Calculated properties

Task: estimate the GGA-PBEsol result for AsSb2SeY4 (No. 10).
Answer: bulk modulus 74 GPa

Task: estimate the MACE-MPA-0 (machine-learned potential) result for C2GaGeHf4 (No. 187).
Answer: bulk modulus 147 GPa

Task: estimate the MACE-MPA-0 (machine-learned potential) result for PbSn4 (No. 164) (on the lattice of In4Pb).
Answer: bulk modulus 43 GPa

Q: What does EAM (force field) give for bcc Fe?
A: The bulk modulus is 166 GPa.
In experiments on it, the bulk modulus is 160 GPa (bcc).